Formula	Symmetry	Theory	Result
triclinic La$_4$Zr$_3$O$_{12}$	P$\bar{1}$	DFT (r2SCAN)	electron effective mass at 3° from the b axis 1.0 m0; effective electron mass at 12° to the ab-plane normal 1.5 m0; electron effective mass at 2° from the normal to the bc plane 31 m0
Cs2PoF6	P-3m1	DFT (r2SCAN)	electron effective mass in the ab plane 1.9 m0; electron effective mass along c 5.2 m0
orthorhombic CuGaP$_2$Cl$_4$	Ccce	r²SCAN+rVV10	electron effective mass along c 4.7 m0; electron effective mass along the b axis 8.5 m0; conduction-band effective mass along a 19 m0
monoclinic C$_5$H$_8$AgBrN$_2$	C2/c	r²SCAN+rVV10	effective electron mass at 6° to the ab-plane normal 1.0 m0; electron effective mass along the b axis 4.0 m0; electron effective mass m$_e$* at 6° from a 4.4 m0
trigonal PaSeSBr	P3m1	r²SCAN+rVV10	electron effective mass in the ab plane 9.4 m0; electron effective mass along c 19 m0
monoclinic SrVO$_3$	P2$_1$/m	r²SCAN+U	electron effective mass along the b axis 1.7 m0; electron effective mass at 4° from the normal to the bc plane 3.2 m0; electron effective mass in a direction tilted 4 degrees from the c axis 5.2 m0
monoclinic RbAlP$_2$Se$_7$	C2	r²SCAN+rVV10	electron effective mass at 17° from the normal to the bc plane 0.30 m0; electron effective mass along the b axis 0.96 m0; electron effective mass in a direction tilted 17 degrees from the c axis 3.5 m0
trigonal Rb$_3$Ag$_2$MgF$_9$	P$\bar{3}$m1	DFT (r2SCAN)	electron effective mass in the ab plane 1.9 m0; electron effective mass along c 6.8 m0
monoclinic AgPt(SO$_4$)$_2$	C2/m	DFT (r2SCAN)	effective electron mass along a* 2.2 m0; electron effective mass along the b axis 2.7 m0; electron effective mass along c 28 m0
trigonal Ba$_3$Ge$_6$O$_9$N$_4$	P3	DFT (r2SCAN)	electron effective mass in the ab plane 0.37 m0; electron effective mass along c 0.49 m0
monoclinic K$_2$Li$_2$PaTe$_4$	C2/m	r²SCAN+rVV10	electron effective mass along the b axis 2.8 m0; electron effective mass in a direction tilted 7 degrees from the c axis 20 m0
monoclinic Cs$_2$Nd$_2$PaS$_6$	C2/m	r²SCAN+rVV10	electron effective mass along a direction 17° from [101] 0.89 m0; electron effective mass along the b axis 1.1 m0; electron effective mass along a direction 6° from [10$\bar{1}$] 1.6 m0